Calculated properties

Q: What does HSE give for CaGe(BO₃)₂ (space group R3̄)?
A: The magnetization M is 0.00 Bohr magnetons per atom.

Task: estimate the HSE result for Cs₂₄Cr₇VO₂₈ (space group P1) (remark: the magnetic order is undecided).
Answer: magnetization M 0.05 Bohr magnetons per atom

Q: What does r²SCAN give for ScB3O6 (space group Ibam)?
A: The magnetization M is 0.00 Bohr magnetons per atom.

Task: estimate the HSE result for Sc₂In₄O₉ (space group P3̄c1).
Answer: magnetization M 0.00 Bohr magnetons per atom

Task: estimate the r2SCAN+rVV10 result for RhAuSn₂ (space group P3̄m1).
Answer: magnetization M 0.00 Bohr magnetons per atom

Task: estimate the r2SCAN+U+rVV10 result for W₃O₈ (space group Pbam).
Answer: magnetization M 0.00 Bohr magnetons per atom

Task: estimate the r2SCAN+rVV10 result for RbGdHgS3 (space group Cmcm).
Answer: magnetization M 0.00 Bohr magnetons per atom

Task: estimate the r²SCAN result for VNi₂Ir (space group P4/mmm) (remark: the magnetic order is undecided).
Answer: magnetization M 0.00 Bohr magnetons per atom

Q: What does r2SCAN+rVV10 give for Pr₂Cu₂Sn₃ (space group Cmcm) (remark: 4f moments left out)?
A: The magnetization M is 0.00 Bohr magnetons per atom.

Q: What does r²SCAN give for AgZnInS₃ (space group Cm)?
A: The magnetization M is 0.00 Bohr magnetons per atom.

Task: estimate the r²SCAN result for Y3PtAg2 (space group P4/mmm).
Answer: magnetization M 0.00 Bohr magnetons per atom

Q: What does r²SCAN give for Co₂Al (space group P3̄m1)?
A: The magnetization M is 0.96 Bohr magnetons per atom.

Q: What does r²SCAN give for MnCu12Ga3 (space group P4/mmm)?
A: The magnetization M is 0.00 Bohr magnetons per atom.

Q: What does r²SCAN give for Zr₃CoP₂ (space group Pnma)?
A: The magnetization M is 0.00 Bohr magnetons per atom.

Task: estimate the r2SCAN+rVV10 result for BaCoO2 (space group P3121).
Answer: magnetization M 0.00 Bohr magnetons per atom

Task: estimate the HSEsol result for Be₈Si₈Sb₁₅As (space group C2).
Answer: magnetization M 0.00 Bohr magnetons per atom

Q: What does HSE give for Ba₆ZrO₈ (space group Fm3̄m)?
A: The magnetization M is 0.00 Bohr magnetons per atom.

Task: estimate the r²SCAN result for Sb8Te3 (space group R-3m).
Answer: magnetization M 0.00 Bohr magnetons per atom

Q: What does r²SCAN give for NaCuSe₂ (space group Pnnm)?
A: The magnetization M is 0.00 Bohr magnetons per atom.

Q: What does r²SCAN give for Cu3VSe4 (space group P-43m)?
A: The magnetization M is 0.00 Bohr magnetons per atom.

Task: estimate the r2SCAN+rVV10 result for MnSbSe4 (space group P2/m).
Answer: magnetization M 0.46 Bohr magnetons per atom

Task: estimate the HSE result for chalcopyrite silver gallium telluride.
Answer: magnetization M 0.00 Bohr magnetons per atom

Q: What does r²SCAN give for BaW₂O₆(TeO₃) (space group Pnma)?
A: The magnetization M is 0.00 Bohr magnetons per atom.

Q: What does r²SCAN give for Cd₂GeSiAs₄ (space group I4̄)?
A: The magnetization M is 0.00 Bohr magnetons per atom.